Calculated properties

Formula	Space group	System	Theory	Remark	Workfunction [eV]
NbSnPtS6	Cm	sheet, 2 layers	PBE	doubtful	5.16
NbAs	I41md	(100) surface, 8.6 Å film	PBE	-	4.58
AuCu₃Sn₄(10-10)	P-3m1, no. 164	t_film = 11.0 Å	PBE+D3(BJ)	-	4.34
FeB-type hafnium monosilicide(001)	-	t_film = 10.5 Å	revPBE	-	3.93